LaPd in Cmcm, #63, single-crystalline, (110) top surface, in-plane current with I ⟂ [001], specularity parameter p = 0 at all surfaces | r2SCAN + a Boltzmann size-effect model (remark: not checked against measurements; its bulk resistivity comes from a calculation that missed its lab check) | resistivity of a 5 nm wide square wire at 295 K: 67.7 uOhm cm | resistivity of a 10 nm wide square wire at 295 K: 47.6 uOhm cm | resistivity of a 20 nm wide square wire at 295 K: 38.0 uOhm cm
low-cristobalite SiO2(101) with 4.9 single silanol groups per square nanometre, reaction O-Mo(NtBu)2(NMe2)* + H2O → O-Mo(NtBu)(NHtBu)(NMe2)(OH)* (addition across a double bond; following O-H* + Mo(NtBu)2(NMe2)2 → O-Mo(NtBu)2(NMe2)* + HNMe2; the grafted Mo is bonded to one O of the surface), 1.63 nm² surface cell | HSE06-D3(BJ)//r2SCAN+rVV10 (remark: not checked against measurements) | adsorption energy prior to reaction, negative for binding: -0.17 eV | reaction energy with the separated reactants as the zero of energy, to the product: 0.27 eV | reaction energy at the most stable site found, from separated reactants to product: -0.18 eV